{"compound": "tetragonal ordered In0.2Al0.8Sb", "space_group": "I-4", "method": "PBEsol", "elastic modulus C13 [GPa]": 38.96, "elastic modulus C33 [GPa]": 76.61, "elastic modulus C44 [GPa]": 34.95, "ν_VRH": 0.275, "Vickers hardness predicted by an empirical model [GPa]": 4.111, "aggregate compressional wave velocity VP [km/s]": 4.377}
{"compound": "tetragonal PbCd3Se4", "space_group": "I-42m", "method": "LDA", "hole eff. mass (directional harmonic avg.) [m0]": 0.791}
{"compound": "orthorhombic HfZr2Co3Ni3Ga3", "space_group": "Imm2", "method": "r²SCAN", "magnetic moment [Bohr magnetons per atom]": 0.50}
{"compound": "tetragonal NaIF", "space_group": "I4/mmm", "method": "r²SCAN", "computed smallest direct gap [eV]": 0.849}
{"compound": "Au5Cu", "space_group": "P4/mmm", "method": "HSE06", "lowest optical-branch frequency at the BZ center (negative for an imaginary mode) [1/cm]": 37.21}
{"compound": "pyrophanite (MnTiO3)", "space_group": "R-3", "method": "r²SCAN", "magnetic moment [Bohr magnetons per atom]": 0.00}
{"compound": "TaPd2Ni", "space_group": "P4/mmm", "system": "-3.6% biaxial strain in the (001) plane, other dimensions held", "method": "HSE06", "magnetic moment [Bohr magnetons per atom]": 0.26}
{"compound": "La2ZnTiO6", "space_group": "R-3", "method": "r²SCAN", "total (electronic + ionic) dielectric constant": 68.9, "experiment": "La(Zn0.5Ti0.5)O3 (alloy, P21/c): static permittivity = 34 (ceramic, microwave frequency)"}
{"compound": "CuAuAl2O4", "space_group": "P-6m2", "system": "1 + 1 superlattice", "method": "PBEsol", "hole eff. mass (directional harmonic avg.) [m0]": 0.428, "Voigt–Reuss–Hill shear modulus [GPa]": 78.54, "Young's modulus (Voigt–Reuss–Hill average) [GPa]": 206.8, "maximum zone-centre phonon frequency ω_max of the modelled cell [1/cm]": 804.3, "ν_VRH": 0.317, "aggregate compressional wave velocity VP [km/s]": 6.261}
{"compound": "monoclinic BiSbSe3", "space_group": "P21/m", "method": "PET-OMat-S (machine-learned potential)", "E_f [eV atom⁻¹]": -0.30}
{"compound": "cubic Sc3MgO", "space_group": "Pm-3m", "method": "r²SCAN", "crystallographic density Dx [g cm⁻³]": 3.237, "average nearest-neighbor distance ⟨dNN⟩ [Å]": 2.425, "a-axis lattice constant [Å]": 4.479, "average of the 12 shortest interatomic distances from the Mg site [Å]": 3.167}
{"compound": "monoclinic WMo2S2Se4", "space_group": "Cm", "system": "under uniaxial strain of -1.2% in the [010] direction", "method": "HISS+SOC", "computed energy band gap [eV]": 1.51}